{"formula": "low-density non-crystalline InGaZnO₄ (mass density 4.75 g/cm³)", "case": "In atom (bonded to 5 O; to 6 O without the defect; 2.62 Å from the defect) at an O vacancy holding one H (charge -1; as H on metal; the missing O was bonded to 2 In, 1 Ga and 1 Zn; nearest metals Ga at 1.7 Å, Zn at 2.6 Å, In at 2.6 Å, In at 3.0 Å and Zn at 3.4 Å)", "xc": "LAK on r2SCAN geometries", "remark": "such values missed their lab check, which had only other elements; a learned potential made the glass; it may ionize in a larger cell; metals trap two of the electrons, and in HSE06 such forms are almost never as stable as charge +1; includes a lasting rearrangement of the glass", "¹¹⁵In NMR quadrupolar coupling parameter C_Q [MHz]": 249}
{"formula": "α-quartz SiO2", "sg": "P3221", "case": "Te on O's site, in its lowest form at each charge", "xc": "DFT-HSE06", "remark": "the supercell may bias an open shell's anisotropy; not checked against measurements", "strain derivative of the defect formation energy, dE_f/dε, for biaxial tension in the (001) plane, q = +1, EF at the VBM [meV/%]": -130, "rate of change of the formation energy with uniaxial-stress tensile strain along [100], q = +1, Fermi energy at the valence band edge, lowest value over orientations [meV/%]": -112, "maximum strain derivative of the defect formation energy over orientations, uniaxial tension along [100], charge state +1, Fermi level at the VBM [meV/%]": -37}
{"formula": "pristine Ru(0001)", "case": "reaction HfCp(NMe2)3 → C11H22HfN3* + H* (by C-H scission; HfCp(NMe2)3 = (cyclopentadienyl)tris(dimethylamido)hafnium) at a full inhibitor layer of methanethiol (bound by MeSH → CH3S* + ½ H2; 6.3 per nm²), less one molecule per cell,, 1.57 nm² periodic slab model", "xc": "r2SCAN+rVV10", "remark": "not checked against measurements; the inhibitors move aside, over an unknown barrier", "transition-state level, with the zero of energy at the separated reactants [eV]": -0.01, "surface reaction barrier starting from the adsorbed state [eV]": 0.77, "change in transition-state energy on inhibition, inhibited minus uninhibited, most favourable site on each surface [eV]": 3.04, "energy of the adsorbed products relative to the separated reactants [eV]": -0.57}
{"formula": "diamond cubic Si", "sg": "Fd3̄m", "case": "gallium-vacancy complex (Ga_Si–V_Si), charge -1, spin 1, about C3v symmetry, nucleus: Si with 4 Si at 2.35 to 2.37 Å, 2.37 Å from the atom with the most spin, mean of 6 alike", "xc": "DFT-HSE06", "remark": "the isotropic part lacks core polarization", "eigenvalue of A(²⁹Si) closest to zero [MHz]": -6.22, "median-magnitude eigenvalue of A(²⁹Si) [MHz]": -7.03, "²⁹Si HF tensor principal value Aii (largest in magnitude) [MHz]": -13.2}